near-interface Ge dangling bond with three O back-bonds at GeO2/Ge(001), 3.7 Å into the amorphous GeO2 from interface 2, total charge 0, reaction: Ge• + H2O → Ge-OH + H by RPBE (remark: one path at one site in one model; the released atom ends up bonded, not free; not checked against measurements) → relative energy of the transition state (zero: separated neutral dangling bond and H2O gas molecule) 2.11 eV, energy change from the isolated neutral dangling bond and gaseous H2O to the final state 0.55 eV
HfO2-on-SiO2 dielectric stack on the (110) surface of silicon, O atom (bonded to 1 Si at 1.62 Å and 1 Hf at 2.06 Å with an angle of 137°; 2.1 Å from the defect's centre; 0.3 Å into the amorphous HfO2 from the SiO2/HfO2 interface nearest the channel's upper face) at an O vacancy (charge +2; 0.9 Å into the amorphous HfO2 from the SiO2/HfO2 interface nearest the channel's upper face) in a stack by r2SCAN ΔSCF on HSE06 geometries (remark: atoms' shifts narrowly missed their lab check; one small model of the interface; includes a wider rearrangement of the stack; a final state kept from drawing electrons into an empty level) → change in the same atom's O 1s binding energy on introducing the defect 0.06 eV
wurtzite GaN (space group P63mc), Be replacing Ga, charge 0, spin 1/2, about C3v symmetry, nucleus: Be with 3 N at 1.71 Å, part of the defect, 2.65 Å from the atom with the most spin by DFT-HSE06 → ⁹Be isotropic hyperfine interaction constant a 1.40 MHz, dipolar hyperfine coupling constant T of ⁹Be (A∥ = a_iso + 2T) -0.57 MHz, e²qQ/h (⁹Be) 2.09 MHz, electric field gradient asymmetry parameter 0.00, spin-up minus spin-down electron count in the atom's Voronoi cell 0.006 electrons, s-orbital spin population in the atom's PAW sphere -0.001 electrons
a-SiO2 with F at an areal density of 4.1 × 10¹⁴ cm⁻², etch step (*O)SiF3 + ClF3(g) → *OClF2 + SiF4(g) (ClF3 breaking the last Si-O back bond; once the site has reacted with 2 HF), scission of the 1.60 Å bond at the Si with starting bonds Si-F 1.56, 1.57, 1.57 Å and Si-O 1.60 Å, in-plane cell area 1.45 nm² by RPBE//r2SCAN+rVV10 (remark: r2SCAN+rVV10 missed its lab check on barriers; a lower path may exist; one patch of a glass that a learned potential made; one site of one small amorphous model; the surface is metastable, as it has a lower form) → Ea (from the adsorbed state) 2.25 eV, transition state energy ETS referenced to the free reactants 2.15 eV, reverse barrier height measured from the adsorbed product state 1.70 eV
α-Al2O3 (space group R-3c), C–Zn defect pair (C_O–Zn_Al), charge +2, spin 1/2, about C1 symmetry, nucleus: O with 4 Al at 1.83 to 1.98 Å, 2.53 Å from the atom with the most spin by DFT-HSE06 → ¹⁷O principal hyperfine coupling constant (smallest in magnitude) -7.50 MHz, intermediate-magnitude principal value of the ¹⁷O hyperfine tensor -7.63 MHz, largest-magnitude principal value of the ¹⁷O hyperfine tensor -26.6 MHz, core spin-polarisation contribution to A_iso(¹⁷O) 4.79 MHz
clean (010) surface of β-Ga2O3, surface O atom (bonded to Ga, and to Si of the adsorbate; 0.3 Å above the adsorbate-free surface's top heavy atom) beside reacted SiHCl3 (split into Cl2HSi (on Ga and O) and Cl (on Ga)), 0.73 nm⁻² coverage by r2SCAN on r2SCAN+rVV10 geometries (remark: the surface is metastable, as it has a lower form; other products may be lower) → ground-state partial charge on O from Bader analysis -1.48 e, final-state partial charge on O from Bader analysis, including the charge of the core hole -0.87 e
H3PO4-promoted Si–O hydrolysis in water of Si(CH3)2(OH)-OH (a cluster model of low-k organosilicate glass), 3 extra explicit H2O, [etchant] = 1 M, direct route, no adduct by LC-ωPBE-D3(BJ)/SMD//B3LYP-D4 (remark: this method missed its lab check) → G(reactant complex) − G(separated reactants) at 25 °C 9.4 kJ/mol, ΔG(TS) relative to separated reactants (Si–O formation, Si–O scission, H transfer, 25 °C) 86.8 kJ/mol, product-complex free energy at 25 °C, referenced to the free reactants 16.9 kJ/mol
Ir(hfac)(CO)2 adsorbed on Ir(211) precovered with 7.7 O per nm², 1.82 nm² cell, hfac: hexafluoroacetylacetonate by rev-vdW-DF2 → q_ads (Bader) 0.32 e, work function change upon adsorption, ΔΦ -0.34 eV, highest adsorbate normal-mode frequency (harmonic approximation) 3145 cm-1
hydroxylated wurtzite ZnO(10-10) slab with surface densities of 3.0 terminal OH, 3.0 bridging OH and 3.0 H2O per nm², surface O atom (bonded to H and Zn, and to Hf of the adsorbate; donating an H bond to O; 0.1 Å below the adsorbate-free surface's top heavy atom) beside the adsorbed product of the step O-H* + Hf(NEtMe)4 → O-Hf(NEtMe)3* + HNEtMe, 0.75 nm⁻² coverage by HSE06 ΔSCF on r2SCAN+rVV10 geometries (remark: its lab check passed, but had no case like this; the product may have lower forms) → O 1s core-level binding energy (CLBE, from the surface's pre-adsorption vacuum level, aligned to one measured peak) 535.48 eV, oxygen 1s core-electron binding energy shift (ΔCEBE) from the same level in the substrate 0.52 eV
BP (space group F-43m), under uniaxial tension along [110], all other stress components relaxed by RPBE → true stress at 1% elongation 3.55 GPa, true stress at 2.5% elongation 8.51 GPa, true stress at 5% elongation 15.8 GPa, true stress at 7.5% elongation 22.0 GPa, true stress at 10% elongation 27.2 GPa, true stress at 12.5% elongation 31.4 GPa
hexagonal La2O3 (space group P-3m1), Sn on La's site, charge 0, spin 1/2, about C3v symmetry, nucleus: La with 7 O at 2.38 to 2.76 Å, 5.33 Å from the atom with the most spin, mean of 3 alike by PBEsol on HSE06 geometries (remark: this charge is never the stable one) → spin-up minus spin-down electron count in the atom's Voronoi cell 0.001 electrons
clean monoclinic ZrO2(-111) slab, surface O atom (bonded to H and 2 Zr; donating an H bond to I; 0.1 Å above the adsorbate-free surface's top heavy atom) beside reacted HI (split into I (on Zr) and H (on O)), 0.75 nm⁻² coverage by r2SCAN ΔSCF on r2SCAN+rVV10 geometries (remark: its lab check passed, but had no case like this; other products may be lower) → O 1s core-level binding energy (CLBE, from the surface's pre-adsorption vacuum level, aligned to one measured peak) 536.53 eV, oxygen 1s core-electron binding energy shift (ΔCEBE) from the same level in the substrate 1.38 eV, ΔBE_initial(O 1s) vs. substrate peak 0.33 eV, final-state (screening) contribution to the O 1s binding energy shift from the substrate line 1.05 eV